First-principles data

At the GGA-PBEsol level, Cd substituting for Ag (next to 8 Ag and 4 Cu) in Ag5Cu4 in P31m (20% Cd) shows a DOS within ~0.4 eV of E<sub>F</sub> of 0.282 states/eV per atom.